DFT results

Crystal	System	Theory	Remark	Calculated E_g(Γ) before the molecule arrives [eV]	Calculated cell bandgap at the Γ point with the molecule adjacent, prior to reaction [eV]	Calculated Γ-point band gap of the cell at the transition state [eV]	Calculated cell bandgap at the Γ point after the reaction [eV]
organosilicate glass (SiCOH) with CH3/Si = 1/3 (Si30C10O55H30 model)	reaction Si-CH3 + H2O → Si-OH + CH4 of one molecule with one Si-CH3 bond, at one 1.83 Å bond picked as typical, with the attacked Si bonded to O at 1.61, O at 1.63, O at 1.65 and C at 1.83 Å, and the leaving C to 3 H and 1 Si at angles of 110°, 111° and 112° to the bond	PBE0-D3(BJ) on r2SCAN+rVV10 geometries	the glass is a bond-switching model	8.08	7.93	7.55	8.04